According to r²SCAN on HSE06 geometries, a carbon dopant on a silicon site adjacent to a boron dopant on a silicon site (C_{Si}–B_{Si}) in beta-silicon nitride (charge +1, spin 1, about Cs symmetry, nucleus: N with 1 B at 1.61 Å and 1 Si at 1.81 Å, with the most spin) (remark: in a test radical the isotropic part was over 25% off the all-electron value) has an isotropic ¹⁴N hfcc of 47.0 MHz and a dipolar hyperfine coupling T of ¹⁴N (A∥ = A_iso + 2T) of -19.3 MHz. At the hybrid DFT (HSE06) level, a silicon dopant on a nitrogen site (Si_{N}) in wurtzite gallium nitride (charge 0, spin 1/2, about C1 symmetry, nucleus: N with 4 Ga at 1.93 to 1.97 Å, 3.26 Å from the atom with the most spin) shows an isotropic ¹⁴N hfcc of 11.9 MHz, a dipolar hyperfine coupling T of ¹⁴N (A∥ = A_iso + 2T) of 3.86 MHz, a ¹⁴N nuclear quadrupole coupling constant of 0.34 MHz, an EFG asymmetry parameter η of 0.27, a net spin within the atom's Voronoi cell of 0.073 electrons and a l = 0 projected spin population in the atom's PAW sphere of 0.005 electrons.